We ran r²SCAN on Na3RhCl6 [P-31c] and found that its electronic contribution to the dielectric constant is 2.98, its ε_ion is 2.37, its optical refractive index is 1.72, its refractive index anisotropy (Δn) is 0.035, its reflectivity below the band gap is 0.071 and its electronic polarisability is 22.7 Å³ per formula unit.
When Ca2MgAs2 [#36] is calculated with r2SCAN and r2SCAN+rVV10, the maximum Pockels coefficient r_max is 1.72 pm/V, the maximum electro-optic figure of merit n³r is 37.3 pm/V and the maximum electro-optic figure of merit n³r/ε (ε along the field) is 2.48 pm/V.